DFT results

formula & symmetry & system & functional & D(E) averaged from about 0.4 eV below to about 0.4 eV above E_F [states/eV per atom] \\
\hline
Sc2MoAl3 & R-3m & neutral Sc monovacancy, calculated in a cell of 24 atoms & HSE06 & 0.509 \\